According to rev-vdW-DF2, tungstenite (WS2) (space group P6_3/mmc) has a lowest optical phonon at the zone centre (negative if imaginary) of 26.42 cm⁻¹.
At the DFT-PBE level, SnSi3S8 (space group C2) (+3.6% shear strain between [010] and [001]) (remark: doubtful) shows a hole mass (harmonic mean over directions) of 1.000 m_e.
At the PBE+U level, Na2CrO2F (space group P-3m1) shows a volume of 11.2 Å³/atom.
According to PET-OMat-S (machine-learned potential), Sn2NP (space group R-3m) has an elastic constant C44 of 47.17 GPa, a Poisson's ratio (Hill average) of 0.306, a longitudinal speed of sound in a polycrystal of 4.745 km/s, a transverse speed of sound in a polycrystal of 2.511 km/s and an elastic Debye temperature of 319.2 K.